Calculated properties

With rev-vdW-DF2, we obtain for Mg5HgO6 in C2/m an average volume per atom of 10.4 Å3/atom.
With LDA+U, we obtain for a (100) slab of KH2MnPO5 in Pmn21 (film 11.3 angstroms in thickness) (remark: not the ground state) an electron affinity χ of 2.11 eV.